With r2SCAN meta-GGA, we obtain for Ti6SiTe2 in P-62m, no. 189 a net moment of 0.27 μB/atom.
With r2SCAN meta-GGA, we obtain for LaRh3BAs in Cmcm, no. 63 a field gradient Vzz (La) of -5.63 ×10²¹ V/m², a field gradient's asymmetry (La) of 0.84, a quadrupole coupling size (La) of 28.1 MHz, a highest NQR line (La) of 5.56 MHz, a field gradient Vzz (B) of 0.53 ×10²¹ V/m² and a field gradient's asymmetry (B) of 0.44.
Calculations on Hf6PdBi2 in P-62m, no. 189 with r2SCAN meta-GGA yield a bulk modulus of 123 GPa.
Calculations on Sc10C3Bi4 in I4/mmm, no. 139 with r2SCAN meta-GGA yield a mean Bader basin volume (Sc) of 12.1 Å³, a mean Bader basin volume (C) of 17.8 Å³ and a mean Bader basin volume (Bi) of 42.1 Å³.
Calculations on SrAu2GeSe4 in I222, no. 23 with r2SCAN + SOC yield a valence spin splitting of 28 meV, a valence spin splitting coefficient α of 0.26 eV Å, a conduction spin splitting of 0.00 meV and a conduction spin splitting coefficient α of 0.15 eV Å.
With r2SCAN meta-GGA, we obtain for Y2PtCu in P21/m, no. 11 a theoretical band gap of 0.00 eV.
Calculations on CaRhAuGa2 in P4/nmm, no. 129 with r2SCAN meta-GGA yield a states at the Fermi level per eV per atom of its element (Ca 3d) of 0.37, a states at the Fermi level per eV per atom of its element (Rh 4d) of 0.49, a states at the Fermi level per eV per atom of its element (Au 5d) of 0.11, a states at the Fermi level per eV per atom of its element (Ga 4s) of 0.074 and a states at the Fermi level per eV per atom of its element (Ga 4p) of 0.49.
Calculations on TiTaCo2 in P4/mmm, no. 123 with r2SCAN meta-GGA yield an interband ε2 (0.5 eV) of 35, an interband ε2 (0.75 eV) of 34, an interband ε2 (1 eV) of 24, an interband ε2 (1.25 eV) of 18, an interband ε2 (1.5 eV) of 17 and an interband ε2 (2 eV) of 19.
Calculations on CsAgV2Cl8 in P-3 with r2SCAN+U+rVV10 yield a field gradient Vzz (V) of -0.112 ×10²¹ V/m², a field gradient's asymmetry (V) of 0.00, a quadrupole coupling size (V) of 0.141 MHz and a highest NQR line (V) of 0.030 MHz.
Calculations on Y5TeSe5 in C2/m, no. 12 with r2SCAN+rVV10 yield an interband ε2 (0.5 eV) of 12, an interband ε2 (0.75 eV) of 18, an interband ε2 (1 eV) of 5.8, an interband ε2 (1.25 eV) of 3.5, an interband ε2 (1.5 eV) of 2.2 and an interband ε2 (2 eV) of 1.3.
With r2SCAN meta-GGA, we obtain for NdVGe3 in P63/mmc, no. 194 a reflectance (450 nm) of 55 %, a reflectance (550 nm) of 57 %, a reflectance (633 nm) of 56 % and a reflectance (650 nm) of 55 %.
Calculations on Pb4SeS3 in Cmmm, no. 65 with r2SCAN+rVV10 shifted to the HSE06 gap yield a theoretical onset above band gap of 0.23 eV, an onset of direct absorption at 10 per μm of 1.93 eV, a direct absorption at 589 nm of 14 per μm and an efficiency of an ideal solar cell 0.5 μm thick by direct absorption of 19.7 %.
With r2SCAN shifted to the HSE06 gap, we obtain for Ca2HfSnO6 in P21/c, no. 14 an onset of direct absorption at 1 per μm of 6.28 eV, a theoretical onset above band gap of 0.15 eV, an onset of direct absorption at 10 per μm of 6.56 eV, a direct absorption at 589 nm of 0.00 per μm and an efficiency of an ideal solar cell 0.5 μm thick by direct absorption of 0.0 %.
Calculations on Nb2VMo8 in P1, no. 1 with r2SCAN meta-GGA yield a unscreened plasma energy of free electrons of 6.84 eV, a least unscreened plasma energy over polarisations of 6.35 eV, a lowest plasmon of 11.12 eV, a plasmonic quality −ε1/ε2 at 633 nm of 0.09, a sunlight absorbed by an opaque piece of 33 % and a daylight through a 10 nm film of 14 %.
Calculations on Er3Os in Pnma, no. 62 with r2SCAN meta-GGA yield a reflectance (450 nm) of 51 %, a reflectance (550 nm) of 52 %, a reflectance (633 nm) of 51 % and a reflectance (650 nm) of 51 %.
With r2SCAN meta-GGA, we obtain for SrAlSn3 in I4mm, no. 107 a field gradient Vzz (Sr) of -3.04 ×10²¹ V/m², a field gradient's asymmetry (Sr) of 0.00, a quadrupole coupling size (Sr) of 22.4 MHz, a highest NQR line (Sr) of 3.74 MHz, a field gradient Vzz (Al) of -0.82 ×10²¹ V/m² and a field gradient's asymmetry (Al) of 0.00.
With r2SCAN meta-GGA, we obtain for WFe3 in P4/mmm a field gradient Vzz (W) of 8.88 ×10²¹ V/m² and a field gradient's asymmetry (W) of 0.00.
Calculations on LiNp2Cl11 in Ibam, no. 72 with r2SCAN+rVV10 yield an electrons per atom (filled shells, Np 6d) of 2.4, an electrons per atom (filled shells, Np 5f) of 3.8, a band centre from the valence band top (filled shells, Np 5f) of -1.23 eV, an electrons per atom (filled shells, Cl 3p) of 5.2 and a band centre from the valence band top (filled shells, Cl 3p) of -2.02 eV.
With r2SCAN+U, we obtain for NaNp2F8 in P-1 a mean Bader charge (Na) of 0.92 e, a mean Bader charge (Np) of 2.65 e and a mean Bader charge (F) of -0.78 e.
With r2SCAN meta-GGA, we obtain for BiZnO3 in R3, no. 146 a mean Bader basin volume (Bi) of 15.2 Å³, a mean Bader basin volume (Zn) of 9.6 Å³ and a mean Bader basin volume (O) of 12.9 Å³.
With r2SCAN meta-GGA, we obtain for A15 V3Pd in Pm-3n, no. 223 a mean Bader charge (V) of 0.62 e and a mean Bader charge (Pd) of -1.85 e.
Calculations on Y4MgRu2Zn in R-3m, no. 166 with r2SCAN meta-GGA yield a colour CIELAB (L*) of 75, a colour CIELAB (a*) of -6, a colour CIELAB (b*) of 2 and a colour CIELAB (C*) of 6.
With r2SCAN meta-GGA, we obtain for Ca2CoRu3Ge4 in P-4m2, no. 115 (remark: metallic, and in good metals electrons carry most of the heat) a bulk over shear modulus of 1.96, a longitudinal sound speed of 5.10 km/s, a transverse sound speed of 2.81 km/s, a mean sound speed of 3.13 km/s, a Debye temperature of 359 K and a minimum lattice thermal conductivity of 0.88 W/(m K).
Calculations on CmBr2F in R3m, no. 160 with r2SCAN+rVV10 yield a net moment of 7 μB per formula unit and a magnetisation of 0.81 T.